{"formula": "Pd₆Y₂B", "sg": "Fm3̄m", "case": "neutral yttrium-site vacancy (V_Y), 36-atom simulation cell", "xc": "GGA-PBEsol", "N(E) within ~0.4 eV of E_F [states/eV per atom]": 0.390}
{"formula": "Zn₄Ca₂GeSi₃", "sg": "P4̄m2", "xc": "HSE", "N(E) within ~0.4 eV of E_F [states/eV per atom]": 0.149}
{"formula": "Zr3NbN3", "sg": "Cmcm", "xc": "BEEF-vdW", "N(E) within ~0.4 eV of E_F [states/eV per atom]": 0.476}
{"formula": "SnPtS2Te2", "sg": "P3m1", "case": "Ga substituting for Sn, 11.1% Ga", "xc": "r2SCAN+D3(BJ)", "N(E) within ~0.4 eV of E_F [states/eV per atom]": 0.212}
{"formula": "Ga₂LaGe₂", "sg": "P3̄m1", "case": "neutral germanium self-interstitial (Geᵢ), 30-atom simulation cell", "xc": "LDA", "N(E) within ~0.4 eV of E_F [states/eV per atom]": 0.323}
{"formula": "ScInSe2", "sg": "R3m", "xc": "GGA-PBEsol", "N(E) within ~0.4 eV of E_F [states/eV per atom]": 0.181}
{"formula": "TaHfCN", "sg": "P3m1", "case": "silicon substitutional on carbon (Si_C), 1 of 9 replaced", "xc": "r2SCAN+rVV10", "N(E) within ~0.4 eV of E_F [states/eV per atom]": 0.205}
{"formula": "Ti₂Ba₂O₅", "sg": "P4/mmm", "xc": "r²SCAN", "N(E) within ~0.4 eV of E_F [states/eV per atom]": 0.370}
{"formula": "Al₄Ni₃Co", "sg": "Pmmm", "case": "silver substitutional on nickel (Ag_Ni) (site 1 of 2), Ag doping level: 8.33%", "xc": "r²SCAN", "N(E) within ~0.4 eV of E_F [states/eV per atom]": 0.424, "spin polarisation in the vicinity of the Fermi level [%]": -14.29, "total spin magnetic moment of the cell [μB]": 3.723, "largest on-site spin moment [μB]": 0.944}
{"formula": "AuAg8In3", "sg": "P3m1", "xc": "HSE", "remark": "doubtful", "N(E) within ~0.4 eV of E_F [states/eV per atom]": 0.201}
{"formula": "GaIr₄Y₄", "sg": "C2/m", "case": "neutral antisite gallium on the iridium sublattice (Ga_Ir) (10-fold site), 27-atom simulation cell", "xc": "optB88-vdW", "N(E) within ~0.4 eV of E_F [states/eV per atom]": 0.625}
{"formula": "Ru₃₅Zr", "sg": "P6̄m2", "xc": "TM", "N(E) within ~0.4 eV of E_F [states/eV per atom]": 0.845}